Computed values

Crystal, Space group, Case, Theory, Remark, Result
clean Ir(111) surface, -, "C atom (in C2H5; bonded to 3 H and C; one of 2 alike) of reacted GaEt3 (split into C2H5Ga (on Ir) and 2 × C2H5 (on Ir)), surface coverage 0.98 nm⁻²", PBEsol ΔSCF on r2SCAN+rVV10 geometries, not checked against measurements; other products may be lower, "core-level C 1s binding-energy shift (relative to C bonded to 3 H and C in gaseous GaEt3, after adding the adsorbate-free surface's work function) -1.03 eV"
monoclinic HfO₂, "P2₁/c, No. 14", "C(O)-Nb(Hf) pair, charge -2, spin 1/2, on the O site with 4 Hf at a mean 2.20 Å, about C1 symmetry, nucleus: Nb with 1 C at 1.99 Å and 6 O at 2.10 to 2.36 Å, part of the defect and with the most spin", r2SCAN on HSE06 geometries, "transition-metal guests' couplings missed their lab check; the orbital term is left out, and may be large; in a test radical the isotropic part was over 25% off the all-electron value", axial ⁹³Nb hyperfine coupling b (A∥ = a + 2b) -80.8 MHz
interstitial O near the interface of SiO2 on 4H-SiC(11-20), -, "0.4 Å into the amorphous SiO2 from interface 2, bonded to 1 C + 2 Si at charge 0, bonded to 2 Si at charge -2, Fermi level at the VBM of 4H-SiC, against O2 molecules", hybrid DFT (HSE06), one site in one model; not checked against measurements, formation energy (charge 0) 0.73 eV
interstitial Ir in amorphous Y₂O₃, -, "total charge +2, EF halfway between the band edges, sample mean over cells with the metal at each cell's lowest-energy site", DFT (r2SCAN), not checked against measurements; a learned potential made the glass; the glass settled further in some cells, solution energy (against bulk Ir) 1.99 eV; solution energy (against a free Ir atom) -5.11 eV
gaseous BCl2(NHMe), -, name: dichloro(methylamino)borane, binary-encounter-Bethe (BEB) theory on G0W0 levels//ωB97X-D3(BJ), not checked against measurements, "electron-impact ionization rate coefficient (Maxwellian electrons, kT = 2 eV) 2.4e-16 m³/s; electron-impact ionization rate coefficient (Maxwellian electrons, kT = 3 eV) 2.3e-15 m³/s; electron-impact ionization rate coefficient (Maxwellian electrons, kT = 5 eV) 1.7e-14 m³/s; electron-impact ionization rate coefficient (Maxwellian electrons, kT = 10 eV) 9.3e-14 m³/s"
4H-SiC, P63mc, "Be on Si's site next to vanadium (V, which isn't a vacancy) on Si's site, 4H polytype, charge -2, spin 1/2, on the hexagonal site of Si and the quasi-cubic site of Si, about Cs symmetry, nucleus: C with 2 Si at 1.83 Å, 1 V at 1.85 Å and 1 Be at 1.96 Å, 1.85 Å from the atom with the most spin", DD-PBE0 on HSE06 geometries, -, isotropic ¹³C hyperfine coupling a -21.2 MHz; axial ¹³C hyperfine coupling b (A∥ = a + 2b) -2.89 MHz; net spin on the atom (in its Voronoi cell) -0.056 electrons
amorphous SiO₂ with an areal OH density of 4.1 groups/nm², -, "reaction O-H* + O-Sb(NMe2)2* → (O)2Sb(NMe2)* + HNMe2 (later ligand exchange; following O-H* + Sb(NMe2)3 → O-Sb(NMe2)2* + HNMe2; the grafted Sb is bonded to one O of the surface), surface supercell of 1.45 nm²", ωB97M-V//r2SCAN+rVV10, not checked against measurements; one patch of a glass that a learned potential made, "reaction energy (to the separated products, at the best site found) 0.34 eV"
H/Si(001)-(2×1) (fully covered apart from the reacting sites), -, "band of the wag of GeH2 bonded to Ge and Si (mixed with the twist of GeH2 bonded to Ge and Si; bend of SiH bonded to three Si; one mode per cell) at the reacting site after the step Ge2H6(g) → Ge2H5* + H* (at the two atoms of one dimer (bare Si and bare Si)), simulation cell of 2.4 nm²", r2SCAN+rVV10, not checked against measurements; the product may have lower forms, "infrared intensity (per cell, field normal to the surface) 25 km/mol"
amorphous Ga-Zn-O with Ga:Zn = 1:5, -, "Zn atom (neighbours O at 1.97 and 2.02 Å; H at 1.67 Å; nearest metal Ga at 2.70 Å; 1.67 Å from the defect) at an O vacancy with one H 2.5 Å away (charge -1; as H on metal; the missing O was bonded to 1 Ga and 3 Zn; the metals nearest to the vacant site are Ga at 1.6 Å, Zn at 1.6 Å, Zn at 1.7 Å, Zn at 2.5 Å and Ga at 3.2 Å)", HSE06 on r2SCAN geometries, "such values missed their lab check; a learned potential made the glass; metals trap two of the electrons, and in HSE06 such forms are almost never as stable as charge +1", quadrupole coupling C_Q of ⁶⁷Zn 13.2 MHz; field-gradient asymmetry η 0.73
[In(C₂H₈N₂)₃]³⁺(aq), -, "octahedral, singlet, ligand bound by 6 amine N; ligand, in any protonation state: ethylenediamine", B3LYP-D4/C-PCM with no outer waters, -, highest harmonic wavenumber 3544 cm-1
"AlN(10-10), with one F on each top Al and one H on each top N", -, "Cl atom (in ClH2Si; bonded to Si) of reacted SiH2Cl2 (split into ClFH2Si (with F from the slab, with no bond to the surface) and Cl (on Al)), surface coverage 1.08 nm⁻²", HSE06 ΔSCF on r2SCAN+rVV10 geometries, not checked against measurements; other products may be lower, core-level Cl 2p3/2 binding-energy shift (relative to Cl bonded to Si in gaseous SiH2Cl2) -0.15 eV
Ag substitutional at the Mo site of freestanding single-layer 2H-MoSe₂, -, -, hybrid DFT (HSE06), "the spin is unsure; may be a broken-symmetry spin state; such sites, shapes and spins missed their lab check", net spin moment (charge -2) 1 μB
reactant complex of the gas-phase ligand exchange Ru(CH3)Cp(CO)2 + AlCl3 → RuCpCl(CO)2 + Al(CH3)Cl2, -, singlet state, ωB97X-D3(BJ), -, Al-C distance (bond that the reaction forms) 4.21 Å; Al-C Mayer bond order (bond that the reaction forms) 0.00
zinc-blende BP, "F-43m, No. 216", "Wᵢ, neutral charge state", r2SCAN + T-matrix and Boltzmann transport, "this method missed its lab check; rough, as it's largely extrapolated to long waves; rough, as a distortion around the defect is nearly unstable; its structure depends on the supercell's size", lattice thermal conductivity at 300 K (1e21 defects/cm³) 15.5 W/(m K)
beta-ZrF₄ (-111), -, "reaction Zr(NMe2)3* + F* → Zr vacancy + ZrF(NMe2)3(g) at a top Zr atom (originally bonded to 6 F), cell area 1.80 nm²", HSE06-D3(BJ)//r2SCAN+rVV10, not checked against measurements; a state may be metastable, desorption energy of the etch product 2.62 eV
interstitial Ru in amorphous GeSe, -, "total charge -1, EF halfway between the band edges, sample mean over cells with the metal at each cell's lowest-energy site", PBEsol on r2SCAN geometries, not checked against measurements; a learned potential made the glass; charge or spin leaves the guest in some cells; an electronic state is unsure, solution energy (against bulk Ru) -0.24 eV; solution energy (against a free Ru atom) -8.01 eV